DFT results

| compound | case | method | closest Sr–C distance [angstrom] | sheet deformation energy [eV] |
|---|---|---|---|---|
| single Sr adatom on suspended graphene containing a divacancy with its 4 edge atoms alternately replaced by N and O | at the saddle point for penetration through the sheet | r²SCAN+rVV10 | 2.52 | 4.50 |